According to LDA, Au substituting for Sn (site 2 of 2) in PbSn2O3 in P21/m (1 in 8) (remark: doubtful: it includes the strain energy of another functional's geometry) has a substitutional energy of 3.22 eV.
According to PBEsol, ordered Sr0.5Ca0.5TiO3 in Fm-3m (remark: doubtful: the cell and its end members may not have kept one structure) has an E_mix (ref. SrTiO3 and CaTiO3, both Pm-3m) of 2.219 meV atom⁻¹.
According to PET-OMat-S (machine-learned potential), zinc-blende gallium phosphide in F-43m has a formation enthalpy of -0.42 eV per atom. As measured, it has a formation enthalpy of -103.8 kJ/mol (from red phosphorus).
According to SevenNet-0 (machine-learned potential), the (100) surface of HfCoNiSi2 in I-4m2 (3.7 Å film) has a surface energy σ of 2.00 J/m².
According to LDA, Mg substituting for Al (site 2 of 3) in GaAlP2 in P3m1 (1 in 9) (remark: doubtful: it includes the strain energy of another functional's geometry) has a substitutional energy of 1.36 eV.
According to PBE, a neutral Sc vacancy (site 2 of 2) in Sc2TaNbO8 in P2 (24-atom cell) has a mean outward NN displacement Δr around the defect of 0.146 Å and a largest displacement of a host atom of 0.279 Å.
According to WC, a (0001)-oriented surface of Ti3N2 in R-3c (film 7.2 angstroms in thickness) has an electron work function of 4.34 eV.
According to PBEsol, a (010)-oriented surface of TiMo3CN in Imm2 (film 6.4 angstroms in thickness) has a nearest-neighbor distance averaged over all atoms of 2.035 Å, a film thickness t from the outermost nuclear positions of 4.551 Å and a minimum interatomic distance of 1.985 Å.
According to PBE0@PBE, ordered AlAs0.5Sb0.5 in P3m1 has a calculated minimum direct band gap of 1.567 eV.
According to PBEsol, Cs2PbO3 in Cmcm has a formation enthalpy of -1.29 eV per atom.
According to LDA, a (100)-oriented surface of ThCu2Si2 in I4/mmm (film 8.2 angstroms in thickness) has a calculated band gap of 0.00 eV.
At the HSE06 level, wurtzite aluminum nitride shows a calculated band gap of 5.64 eV. As measured, it has a band gap of 6.2 eV (2H, 300 K).
According to PBE, the (110) surface of MgHf2N3I in P4/mmm (6.7 Å film) has an electron affinity (EA) of 4.32 eV.
At the r2SCAN level, neutral V_Mg (site 1 of 3) in Mg5ZnO6 in C2/m (24-atom supercell) shows a net spin magnetisation per cell of 2 μ_B and a highest spin magnetic moment among all atomic sites of 0.264 μ_B.
According to PBE+D3(BJ), BiSb3Te6 in Pm has a lowest optical-branch frequency at the BZ center (negative for an imaginary mode) of 38.75 cm-1.
According to vdW-DF-cx, Zn substituting for Ga (site 4 of 4) in Ga4Se3S in P3m1 (under +2% of biaxial strain in the (0001) plane, 1 in 16) (remark: doubtful: it includes the strain energy of another functional's geometry) has a substitutional energy of 0.75 eV.
According to PET-MAD-S 1.6 (machine-learned potential), neutral V_Zn in β-BaZn2As2 in I4/mmm (25-atom cell, chemical potentials of the pure elements) has a defect formation energy of 1.69 eV.
At the PET-OMAD-S (machine-learned potential) level, ordered Mg0.75Zn0.25Te in Cmmm shows a mean atomic volume of 25.0 Å^3/atom.
According to LDA, a sheet of ordered SnS0.5Se0.5 in Pmc21 (1 ML) has a valence band maximum below the vacuum level of 4.70 eV.
According to PBEsol, a (0001)-oriented surface of Fe3Sn in P63/mmc (film 6.4 angstroms in thickness) has a highest spin magnetic moment among all atomic sites of 2.310 μ_B.
According to r2SCAN, Bi_Ge (site 1 of 2) in SnGeSiN4 in Pm (on 1 of 4 sublattice sites) has a net spin magnetisation per cell of 0.926 μ_B and a highest spin magnetic moment among all atomic sites of 0.174 μ_B.
According to AM05, Fe_Ni in orthorhombic nickel germanide (x_Fe = 25%) has a D(E) averaged from about 0.4 eV below to about 0.4 eV above E_F of 0.392 states/eV per atom, a spin polarization around the Fermi energy of -11.61 %, a net spin magnetisation per cell of 0.741 μ_B and a highest spin magnetic moment among all atomic sites of 0.827 μ_B.
At the HSE06@PBE level, ordered Ge1.5Si1.5N4 in P31c shows a calculated widest DOS gap near the Fermi level E_F of 5.122 eV and a calculated occupied-unoccupied gap of 5.122 eV.
According to rVV10, Sn2PtS3Se3 in Cm (remark: doubtful) has an electron effective mass of 0.62 mₑ.